DFT results

Formula  System  Theory  Remark  Result
a-SiO$_2$ with 4.1 F atoms/nm²  etch step (*O)2SiF2 + HF(g) + H2O(g) → (*O)SiF3 + *OH + H2O(g) (HF breaking the Si-O back bond, with H2O as the proton's relay; once the site has reacted with 1 HF), Si site, starting coordination 2 F (1.56, 1.57 Å) + 2 O (1.60, 1.60 Å), rupture of the 1.60 Å bond, lateral cell area 1.45 nm²  HSE06-D3(BJ)//r²SCAN+rVV10  r2SCAN+rVV10 missed its lab check on barriers; a barrierless path may exist; a higher saddle may lie on the way; one patch of a glass that a learned potential made; one site of one small amorphous model; the saddle covers only a later part of the step; the surface is metastable, as it has a lower form  activation barrier relative to the adsorbed reactants 0.25 eV; transition-state energy relative to the separated reactants -0.63 eV; overall reaction barrier, taken as the greatest climb from any state to a later one on the energy profile including desorption 0.52 eV
(2×1)-reconstructed Ge(100) carrying one Br on every dimer atom  etch step F(g) → F (on its neighbour Ge), with none of the surface's bonds parted (the first reaction of F• near the Ge-Ge back bond of (*Ge)2GeBr2; once the site has reacted with 1 Br2), 1.28 nm² supercell  HSE06-D3(BJ)//r²SCAN+rVV10  this method missed its lab check on barriers; a barrierless path may exist; another bond may react more easily; includes the strain of a crowded layer; its electronic state is in doubt; one ligand starts as a bridge to another atom; semilocal DFT tends to lower or remove radicals' barriers; the etchant has already bound at the start; the saddle may be that of another motion  barrier height measured from the initial state of the reaction path 0.33 eV; transition-state energy relative to the separated reactants -2.07 eV
β-Si3N4(0001) with 6.0 OH and 6.0 NH per nm²  etch step (*N)2(*NH)Si(OH) + HF(g) + H2O(g) → (*N)(*NH)SiF(OH) + *NH + H2O(g) (HF breaking the Si-N back bond (to *N), with H2O as the proton's relay), 1.50 nm² cell  HSE06-D3(BJ)//r²SCAN+rVV10 with a ωB97M-V cluster correction  r2SCAN+rVV10 missed its lab check on barriers; a higher saddle may lie on the way; the saddle covers only a later part of the step; the surface is metastable, as it has a lower form  activation barrier relative to the adsorbed reactants 1.37 eV; transition-state energy relative to the separated reactants 0.23 eV; overall reaction barrier, taken as the greatest climb from any state to a later one on the energy profile including desorption 1.37 eV